First-principles data

r2SCAN+rVV10//rev-vdW-DF2 predicts that the reaction Ru(tmm)(CO)3(g) + 3 O2(g) → Ru(s) + 2 CO2(g) + 5 CO(g) + 3 H2(g) (tmm: trimethylenemethane) (remark: this method missed its lab check, putting depositions too far uphill) has a ΔE_el for the reaction of -6.44 eV, a reaction free energy ΔG(T = 200 °C, p_i = 1 bar for each gas) of -11.07 eV, a reaction free energy ΔG(T = 300 °C, p_i = 1 bar for each gas) of -11.88 eV and a reaction free energy ΔG(T = 400 °C, p_i = 1 bar for each gas) of -12.70 eV.
optB88-vdW//rev-vdW-DF2 predicts that the reaction Mo(PhEt)2(g) + 1/4 (CH3)3CNH2(g) → Mo(s) + 11/2 CH3CCH(g) + 1/4 CH3CN(g) (PhEt: ethylbenzene) (remark: this method missed its lab check, putting depositions too far uphill) has a ΔE_el for the reaction of 10.14 eV, a reaction free energy ΔG(T = 200 °C, p_i = 1 bar for each gas) of 5.41 eV, a reaction free energy ΔG(T = 300 °C, p_i = 1 bar for each gas) of 4.53 eV and a reaction free energy ΔG(T = 400 °C, p_i = 1 bar for each gas) of 3.66 eV.
r2SCAN+rVV10//rev-vdW-DF2 predicts that the reaction RhCp(CO)2(g) + 23/6 O3(g) → Rh(s) + 2/3 CpH(g) + 5/3 CO2(g) + 2 CO(g) + 23/6 O2(g) + 1/2 H2O(g) (remark: this method missed its lab check, putting depositions too far uphill) has a ΔE_el for the reaction of -13.36 eV, a reaction free energy ΔG(T = 200 °C, p_i = 1 bar for each gas) of -15.99 eV, a reaction free energy ΔG(T = 300 °C, p_i = 1 bar for each gas) of -16.53 eV and a reaction free energy ΔG(T = 400 °C, p_i = 1 bar for each gas) of -17.06 eV.